Simulation summary

Hf4NiAl intermetallic in P4/mcc, #124, (101) facet, thickness t = 4.1 Å
functional: PBEsol
E_vac − E_F: 3.85 eV

Ti6FeGe2 (titanium iron germanide) in P-62m, #189
functional: PBEsol
density of states N(E) averaged over approximately E_F ± 0.4 eV: 1.058 states/eV per atom

L21 SnNi2Nb (110), thickness t = 10.8 Å
functional: r2SCAN+rVV10
density of states N(E) averaged over approximately E_F ± 0.2 eV: 0.526 states/eV per atom

Zn2CsBO3Cl2 in R32, #155, N incorporated on the O sublattice, 1 out of 12
functional: r2SCAN+D3(BJ)
substitutional energy: 4.50 eV

CoNi in Pnma, (100) surface, 8.5 Å film
functional: HSE03
magnetic moment per atom: 1.38 μB per atom

Ni6Ge2Si (10-10) in P-62m, #189, thickness t = 5.6 Å
functional: r2SCAN
E_vac − E_F: 4.85 eV

Li4MoO5 (lithium molybdenum oxide) in P-1, #2, H incorporated on the O sublattice (site 2 of 5), 1 out of 20
functional: BEEF-vdW
remark: doubtful: it includes the strain energy of another functional's geometry
substitutional energy: 3.99 eV

ramsdellite TiO2 in Pnma, #62, Ca incorporated on the Ti sublattice, 6.25% Ca-doped
functional: r2SCAN
remark: doubtful
total spin moment m_s of the cell: 2 μ_B